First-principles data

HfV₄W [F4̄3m, no. 216] | r²SCAN | reflectance (450 nm) 62 % | reflectance (550 nm) 65 % | reflectance (633 nm) 63 % | reflectance (650 nm) 63 %